Simulation summary

Formula & Symmetry & Case & Method & Mean distance from N to 2 W neighbours (for the defect's N) [Å] & Net spin moment [μB] \\
\hline
2H-WSe2 & P63/mmc & N on Se's site next to Nb on W's site, 2H polytype, at the measured lattice, charge 0, Cs symmetry & r²SCAN & 1.987 & 0 \\